Calculated properties

Formula	Space group	Theory	Highest spin magnetic moment among all atomic sites [μ_B]
Ag$_{2}$UBa$_{2}$S$_{5}$	C2/m, #12	HSE	2.063
Mn$_{2}$Mg$_{2}$S$_{3}$Se	C2/m, #12	HLE17	4.455